First-principles data

Calculations on an In atom (bonded to 5 O; 2.53 Å from the defect) at an O vacancy holding one H (charge -1; as H on metal; the missing O was bonded to 2 In and 1 Ga; nearest metals In at 1.6 Å, In at 2.0 Å, In at 2.9 Å, In at 3.5 Å and Ga at 3.5 Å) in low-density a-InGaZnO4 model with ρ = 5.24 g·cm⁻³ with HSE06 on r2SCAN geometries (remark: such values missed their lab check, which had only other elements; a learned potential made the glass; metals trap two of the electrons, and in HSE06 such forms are almost never as stable as charge +1) yield a ¹¹⁵In quadrupolar coupling constant C_Q of -160 MHz.